First-principles data

According to r2SCAN+rVV10 with HSE06 band edges, rhombohedral MgPdF6(01-12) grown on orthorhombic PtF4(010) has a valence band offset ΔE_v (positive if lower in PtF4) of -1.84 eV and a conduction band offset ΔE_c (positive if lower in PtF4) of -0.91 eV.